| Compound | Case | Method | Remark | Result |
|---|---|---|---|---|
| amorphous SiO2 with 4.1 OH per nm² | band of the bend of OH bonded to Si (mixed with the Si-O stretch of OH bonded to Si; motion of the slab's own bonds; the higher in wavenumber of 2 such; one mode per cell) at the reacting site before the step O-H* + SiMe3Cl → O-SiMe2Cl* + CH4, 1.5 nm² cell | GGA-PBEsol | such values missed their lab check in r2SCAN+rVV10; one small patch, and a learned potential made the glass; less sure, as it couples to atoms that were held | harmonic frequency 852 1/cm |
| Si(110) with adsorbed H covering the rest of the surface | band of the bend of SiH bonded to three Si (4 modes per cell) at the reacting site after the step Cl* + H* → HCl(g) (at two bonded surface atoms (Si-Cl and Si-H)), cell covering 1.3 square nanometres | rev-vdW-DF2 | the product may have lower forms | intensity-weighted mean harmonic frequency 603 1/cm |